First-principles data

[DFT (r2SCAN)] TaWSi4 [C2/m], neutral Si vacancy (next to 5 Si, 2 Ta and 3 W), 36-atom cell: mean radial displacement of the defect's first coordination shell (positive outward) = -0.013 Å, largest displacement of a host atom = 0.112 Å
[DFT (r2SCAN)] Sc4AsSbBi2 [P2/m], neutral Sc vacancy (next to 2 As, 3 Bi and 1 Sb), 32-atom cell: mean radial displacement of the defect's first coordination shell (positive outward) = -0.013 Å, largest displacement of a host atom = 0.154 Å
[DFT (r2SCAN)] Co4PdNi3 [C2/m, no. 12], neutral Pd vacancy defect (VPd), 32-atom cell: mean radial displacement of the defect's first coordination shell (positive outward) = -0.061 Å, largest displacement of a host atom = 0.128 Å
[DFT (r2SCAN)] IrRh2Al3 [P4/mmm, no. 123], neutral Ir vacancy defect (VIr), 24-atom cell: mean radial displacement of the defect's first coordination shell (positive outward) = -0.079 Å, largest displacement of a host atom = 0.079 Å